DFT results

Crystal  System  Method  Remark  Result
θ-TaN(0001), with a full layer of NH in the places of the next N  reaction N-H* + SiMe3(NMe2) → N-SiMe3* + HNMe2 (SiMe3(NMe2) = (dimethylamino)trimethylsilane), 0.89 nm² cell  RPBE//r2SCAN+rVV10  r2SCAN+rVV10 missed its lab check on barriers; a structure isn't fully relaxed; its electronic state is in doubt  activation energy from the adsorbed state 3.65 eV; saddle-point energy relative to the isolated reactants 4.05 eV
amorphous HfO2 with 6.7 OH per nm²  reaction O-[C3H9Si]* + InMe3 → O-InMe2* + [C3H9Si]Me (InMe3 = trimethylindium) at a full inhibitor layer of (dimethylamino)trimethylsilane (bound by SiMe3(NMe2) + H* → SiC3H9* + C2H7N; 2.5 per nm²), 1.19 nm² cell  optB88-vdW//r2SCAN+rVV10  not checked against measurements; one patch of a glass that a learned potential made  energy of the adsorbed products relative to the separated reactants -1.06 eV; overall reaction energy, separated reactants to separated products -0.35 eV
TiN(111), with a full layer of O in the places of the next N, and H on one O in three, carrying the product of O-H* + Ru(dmbd)(CO)3 → O-Ru(CO)3(dmbd·H)*  reaction Ru(CO)3(dmbd·H)* + H2 → RuH(CO)3(dmbd·H)* + H* (with that H on an atom that held the fragment), 0.93 nm² cell  r2SCAN+rVV10  not checked against measurements; includes a rearrangement of the surface  activation energy from the adsorbed state 0.26 eV
SiOCH, modeled as methylated amorphous SiO<sub>2</sub> with 2.8 Si-CH<sub>3</sub> and 1.4 OH per nm²  reaction [C7H17NO2Si]H* + Ru(EtCp)2 → [C7H17NO2Si]Ru(EtCp)* + EtCpH (Ru(EtCp)2 = bis(ethylcyclopentadienyl)ruthenium) at a full inhibitor layer of (3-aminopropyl)triethoxysilane (bound by APTES + H* → SiC7H18NO2* + C2H6O; 0.7 per nm²), 1.45 nm² cell, gas at 10 Pa  transition-state theory on HSE06-D3(BJ)//r2SCAN+rVV10  not checked against measurements; an unconfirmed saddle; one patch of a glass that a learned potential made; the separated products may be too high; the slab may have a lower form; with estimated vibrations  log10(net TOF / s⁻¹) at 150 °C, without competing reactions -22.7; log10(net TOF / s⁻¹) at 250 °C, without competing reactions -17.6; log10(net TOF / s⁻¹) at 350 °C, without competing reactions -14.4
(110)-oriented silicon terminated with one hydrogen per topmost surface atom  GeCl4 adsorbed, 1.25 nm² cell, gas at 10 Pa  transition-state theory on optB88-vdW//r2SCAN+rVV10  not checked against measurements  lg θ<sub>eq</sub> for molecular adsorption at 250 °C, with no reactions considered -8.4
clean Cu(111)  reaction Ru(tmm)(CO)3 → Ru(tmm)(CO)2* + CO* (Ru(tmm)(CO)3 = tricarbonyl(trimethylenemethane)ruthenium) at a full inhibitor layer of benzotriazole (bound by benzotriazole → C6H4N3* + ½ H2; 4.7 per nm²), 1.48 nm² cell, gas at 10 Pa  transition-state theory on r2SCAN+rVV10  not checked against measurements; a surface atom is drawn up, over an unknown barrier; from a constrained structure, not a true saddle; the final products' energy is unknown; with estimated vibrations  log10(net TOF / s⁻¹) at 150 °C, without competing reactions -33.6; log10(net TOF / s⁻¹) at 250 °C, without competing reactions -27.4; log10(net TOF / s⁻¹) at 350 °C, without competing reactions -23.2
bare Co(0001)  reaction [C4H9O3P]H* + MoCl5 → [C4H9O3P]MoCl4* + HCl at a full inhibitor layer of butylphosphonic acid (bound by BuPO3H2 → PC4H10O3* + ½ H2; 5.4 per nm²), less one molecule per cell,, 1.47 nm² cell  r2SCAN+rVV10  not checked against measurements; its electronic state is in doubt  energy of the adsorbed products relative to the separated reactants -1.26 eV
bare CoSi2(111), ending in a Si-Co-Si trilayer  MoCl5 adsorbed on a full inhibitor layer of aniline (bound by aniline → C6H6N* + H*; 3.6 per nm²), 1.10 nm² cell  optB88-vdW//r2SCAN+rVV10  not checked against measurements; the adsorbed precursor is ionized, so this holds only at about one per cell  molecular adsorption energy (negative if bound) -1.24 eV
clean W(110)  reaction [C4H9O3P]H* + MoF6 → [C4H9O3P]MoF5* + HF at a full inhibitor layer of butylphosphonic acid (bound by BuPO3H2 → PC4H10O3* + ½ H2; 5.4 per nm²), less one molecule per cell,, 1.48 nm² cell, gas at 10 Pa  transition-state theory on r2SCAN+rVV10  not checked against measurements; a higher saddle may lie on the way; an unconfirmed saddle; the reference layer relaxed to a lower form; with estimated vibrations  log10(net TOF / s⁻¹) at 250 °C, without competing reactions 4.1; log10(net TOF / s⁻¹) at 400 °C, without competing reactions 4.1; log10(net TOF / s⁻¹) at 550 °C, without competing reactions 4.1
2×1-reconstructed Ge(100) with both atoms of each dimer terminated by one H apiece  reaction Ru(EtCp)2 → Ru(EtCp)* + EtCp* (with further changes of bonds; Ru(EtCp)2 = bis(ethylcyclopentadienyl)ruthenium), 1.28 nm² cell, gas at 10 Pa  transition-state theory on optB88-vdW//r2SCAN+rVV10  r2SCAN+rVV10 missed its lab check on sticking probabilities; a lower path may exist; other bonds change too; with estimated vibrations  log10(net TOF / s⁻¹) at 150 °C, without competing reactions -25.4; log10(net TOF / s⁻¹) at 250 °C, without competing reactions -20.5; log10(net TOF / s⁻¹) at 350 °C, without competing reactions -17.2; log10(net TOF / s⁻¹) at 450 °C, without competing reactions -14.7
clean Rh(111)  reaction MoOCl4 → MoCl4* + O*, 0.99 nm² cell  optB88-vdW//r2SCAN+rVV10  not checked against measurements; its electronic state is in doubt; r2SCAN+rVV10's magnetism here may be an artefact  ΔE, separated reactants → adsorbed products, annealed surface -2.82 eV
amorphous Al2O3 with 7.2 F per nm²  tricarbonyl(trimethylenemethane)ruthenium adsorbed on a full inhibitor layer of aniline (bound by aniline → aniline*; 0.9 per nm²), 1.11 nm² cell  HSE06-D3(BJ)//r2SCAN+rVV10  not checked against measurements; one patch of a glass that a learned potential made; the slab has a lower form  molecular adsorption energy (negative if bound) -0.73 eV
hydroxylated m-ZrO<sub>2</sub>(-111) slab carrying 4.5 bridging OH per nm²  reaction O-H* + MoO2Cl2 → O-MoO2Cl* + HCl at a full inhibitor layer of (dimethylamino)trimethylsilane (bound by SiMe3(NMe2) + H* → SiC3H9* + C2H7N; 3.0 per nm²), 1.33 nm² cell, gas at 10 Pa  transition-state theory on optB88-vdW//r2SCAN+rVV10  not checked against measurements; from a constrained structure, not a true saddle; the top may be a constrained point on the way into the layer; with estimated vibrations  log10(net TOF / s⁻¹) at 250 °C, without competing reactions -10.5; log10(net TOF / s⁻¹) at 400 °C, without competing reactions -8.5; log10(net TOF / s⁻¹) at 550 °C, without competing reactions -7.2
clean Mo(110)  reaction [C4H9S]* + AlCl3 → Cl* + [C4H9S]AlCl2* at a full inhibitor layer of butanethiol (bound by BuSH → C4H9S* + ½ H2; 5.9 per nm²), less one molecule per cell,, 1.54 nm² cell  rev-vdW-DF2//r2SCAN+rVV10  not checked against measurements; the top may be a constrained point on the way into the layer  saddle-point energy relative to the isolated reactants 0.09 eV
native oxide of tungsten, modeled as amorphous WO<sub>3</sub> with 4.1 OH per nm²  MoCl5 adsorbed on a full inhibitor layer of 3-hexyne (bound by hexyne + H* → C6H11*; 2.7 per nm²), less one molecule per cell,, 1.46 nm² cell, gas at 10 Pa  transition-state theory on HSE06-D3(BJ)//r2SCAN+rVV10  not checked against measurements; one patch of a glass that a learned potential made; with estimated vibrations  lg θ<sub>eq</sub> for molecular adsorption at 400 °C, with no reactions considered -7.3
clean Ru(0001)  reaction Hf(NMe2)4 → Hf(NMe2)3* + NMe2* (Hf(NMe2)4 = tetrakis(dimethylamido)hafnium) at a full inhibitor layer of 1,2-ethanedithiol (bound by ethanedithiol → C2H5S2* + ½ H2; 3.2 per nm²), less one molecule per cell,, 1.57 nm² cell  optB88-vdW//r2SCAN+rVV10  not checked against measurements; the inhibitors move aside, over an unknown barrier  energy of the adsorbed products relative to the separated reactants -0.60 eV
amorphous Si<sub>3</sub>N<sub>4</sub> with 4.3×10¹⁴ cm⁻² NH<sub>2</sub> and 4.3×10¹⁴ cm⁻² NH  H2O adsorbed on a full inhibitor layer of butyltrihydroxysilane (bound by Si(nBu)(OH)3 + NH2* → SiC4H11O3* + NH3; 3.4 per nm²), 1.16 nm² cell  transition-state theory on optB88-vdW//r2SCAN+rVV10  r2SCAN+rVV10 missed its lab check on layers' densities and losses; one patch of a glass that a learned potential made; the slab has a lower form  Arrhenius activation energy for molecular desorption (250 °C) 0.46 eV; log10[k<sub>des</sub>,mol (s⁻¹)] at 150 °C 11.0; log10[k<sub>des</sub>,mol (s⁻¹)] at 250 °C 12.1; log10[k<sub>des</sub>,mol (s⁻¹)] at 350 °C 12.8
amorphous Si2N2O with 1.7 NH2, 3.4 OH and 3.4 NH per nm²  reaction O-[C3H9Si]* + Hf(NMe2)4 → O-Hf(NMe2)3* + [C3H9Si]NMe2 (Hf(NMe2)4 = tetrakis(dimethylamido)hafnium) at a full inhibitor layer of (dimethylamino)trimethylsilane (bound by SiMe3(NMe2) + H* → SiC3H9* + C2H7N; 2.5 per nm²), 1.18 nm² cell  HSE06-D3(BJ)//r2SCAN+rVV10  not checked against measurements; an unconfirmed saddle; its edge-sharing tetrahedra may be unusually reactive; one patch of a glass that a learned potential made; the slab has a lower form  saddle-point energy relative to the isolated reactants 1.98 eV; activation energy from the adsorbed state 2.69 eV
wurtzite-type CoO(0001) surface with a bridging OH coverage of 5.7 nm⁻² (model of the native oxide of Co)  tetrakis(dimethylamido)hafnium adsorbed on a full inhibitor layer of butylphosphonic acid (bound by BuPO3H2 → PC4H10O3* + H*; 2.8 per nm²), less one molecule per cell,, 1.40 nm² cell  transition-state theory on HSE06-D3(BJ)//r2SCAN+rVV10  not checked against measurements; with estimated vibrations  Arrhenius activation energy for molecular desorption (250 °C) 1.01 eV; log10[k<sub>des</sub>,mol (s⁻¹)] at 150 °C 10.3; log10[k<sub>des</sub>,mol (s⁻¹)] at 250 °C 12.6
Si0.5Ge0.5(100)-(2×1), with one H on each dimer atom  bis(cyclopentadienyl)ruthenium adsorbed, 1.22 nm² cell  rev-vdW-DF2//r2SCAN+rVV10  not checked against measurements; one random arrangement of the alloy  molecular adsorption energy (negative if bound) -0.52 eV
AlN(0001), with NH2 on three in four of the top Al atoms and NH3 on the rest, carrying the product of Mo(cht)(CO)3 → Mo(cht)(CO)2* + CO  reaction Mo(cht)(CO)2* + H2 → Mo(cht)(CO)(H2)* + CO, 1.00 nm² cell  HSE06-D3(BJ)//r2SCAN+rVV10  not checked against measurements; the ligand could probably leave far faster unaided; the polar slab has an unscreened field  activation energy from the adsorbed state 1.90 eV; saddle-point energy relative to the isolated reactants 1.80 eV